crystal & space group & theory & average Bader volume of Rb [Å3] & average Bader volume of U [Å3] & average Bader volume of Te [Å3] & average Bader volume of O [Å3] \\
\hline
Rb2UTe3O12 & R-3m & r2SCAN & 30.1 & 15.6 & 9.1 & 15.8 \\